r²SCAN gives the barium calcium antimonide BaCaSb [P4/nmm] a lattice parameter a of 4.995 Å, a c-axis lattice parameter of 8.959 Å, a density of 4.444 g/cm³, a mean NN distance of 3.380 Å and a minimum interatomic distance of 3.248 Å.
HSE gives the (110) facet of Hf-Zr-Ag compound HfZr<sub>4</sub>Ag [P4/mmm] (6.6-Å-thick slab) (remark: doubtful: it includes the strain energy of another functional's geometry) a surface energy γ of 1.6 J/m².
r²SCAN gives a 2D sheet of manganese palladium oxide MnPd<sub>2</sub>O<sub>6</sub> [P-31m] (2 monolayers) a magnetization M of 0.3 μB per atom.
PET-OMat-S (machine-learned potential) predicts that TiNbCoSi2 [C2/m] has a V/N of 14 A^3/atom.
HSE gives the Ti-Pd-In compound TiPd<sub>6</sub>In [P4/mmm] an electronic density of states near the Fermi level (within about 0.4 eV) of 0.254 states/eV per atom.
HSE gives the (11-20) facet of titanium gallium carbide Ti<sub>2</sub>GaC [R-3m] (4.6-Å-thick slab) a vacuum work function of 3.7 eV.
HSE gives Rb2K2BeAs2 [R-3m] (remark: doubtful) a m<sub>h</sub>* (harmonic average over directions) of 1.753 m0.
BEEF-vdW gives Ca<sub>La</sub><sup>0</sup> in Ca-La-Y-Ru compound CaLaY<sub>2</sub>Ru [P4/mmm] (relative to the pure elements, supercell of 30 atoms) (remark: doubtful: it includes the strain energy of another functional's geometry) an E<sub>form</sub> of 0.1 eV.